According to B2GP-PLYP-D3(BJ)//ωB97X-D3(BJ), the gas-phase dissociative ionization e⁻ + RuCl(OH) → Ru(OH)⁺ + Cl + 2 e⁻ (remark: not checked against measurements) has a thermochemical threshold energy at 0 K of 11.81 eV. At the r²SCAN+rVV10 level, the 180° domain wall parallel to (10-10) in Al0.870La0.130N (wurtzite, P6_3mc) (the zigzag inversion boundary IDB*, one random arrangement of 216 sites) shows a lattice constant a (of a single domain) of 3.215 Å and a lattice constant c (of a single domain) of 5.148 Å. At the transition-state theory on HSE06-D3(BJ)//r²SCAN+rVV10 level, the reaction SiH3* → SiH2* + H* (decomposition of an adsorbed fragment; the group's H moves to a surface Si atom that is three or more bonds from its site, and its Si atom bonds to a surface Si atom that is two bonds from its site) at the two atoms of one dimer (Ge-SiH3 and Ge-H) on Si(001) 2×1 surface without co-adsorbates (2.36 nm² cell) (remark: r2SCAN+rVV10 missed its lab check on barriers; a bare dimer is flat rather than buckled in some state; a lower path may exist; a spin crossing wasn't calculated) shows a log10 of the rate constant of crossing the barrier in s⁻¹ (400 °C) of 5.9, a log10 of the rate constant of crossing the barrier in s⁻¹ (600 °C) of 7.4, a log10 of the rate constant of crossing the barrier in s⁻¹ (800 °C) of 8.4 and a log10 of the rate constant of crossing the barrier in s⁻¹ (1000 °C) of 9.1. According to transition-state theory on ωB97M-V//r²SCAN+rVV10, the reaction NH2* + BuSH → SBu* + NH3 (BuSH = butanethiol) on amorphous Si2N2O surface model with NH2, OH and NH groups at respective areal densities of 1.7, 3.4 and 3.4 nm⁻² (1.18 nm² cell, gas at 10 Pa) (remark: r2SCAN+rVV10 missed its lab check on sticking probabilities; its edge-sharing tetrahedra may be unusually reactive; one patch of a glass that a learned potential made; the slab has a lower form) has a Arrhenius activation energy of the reaction from the adsorbed state (250 °C) of 1.21 eV, a log10 of the rate constant of the reaction from the adsorbed state in s⁻¹ (250 °C) of -0.2, a log10 of the reverse rate constant in s⁻¹ (250 °C) of 3.3 and a log10 of the reaction probability per collision (250 °C) of -11.3. At the CCSD(T)//ωB97X-D3(BJ) level, Cl atom elimination from SnCl3I upon gas-phase electron capture to leave the SnCl2I⁻ anion (remark: not checked against measurements) shows a thermochemical threshold energy at 0 K of -0.52 eV. At the scalar-relativistic PBE0 level, an isolated pair of neutral Al and Ru atoms (lowest electronic state found, relative to the separate atoms) (remark: not checked against measurements) shows an interaction energy (1.8 Å apart) of -0.280 eV and an interaction energy (2 Å apart) of -1.845 eV. According to r²SCAN+rVV10, P42/nmc tetragonal HfO2 containing 6.25% cerium on the metal sites (clamped to the polar phase's (111) plane at -1% biaxial strain, in its own lowest orientation, one quasi-random Hf30Ce2O64 cell) (remark: this method missed its lab check; the tetragonal cell is distorted, and is tetragonal only on average) has an energy relative to the polar Pca21 film of 60.5 meV per formula unit. At the DFT (PBEsol) level, the band of the Ge-Si stretch of SiH2 bonded to C and Ge (one mode per cell) at the reacting site after the step SiH3CH3(g) → SiH2CH3* + H* (at two bonded surface atoms (bare Ge and bare Ge)) on H/Ge(110) (H-capped everywhere but the reacting site) (1.4 nm² cell) (remark: the product may have lower forms) shows a harmonic wavenumber of 329 cm-1.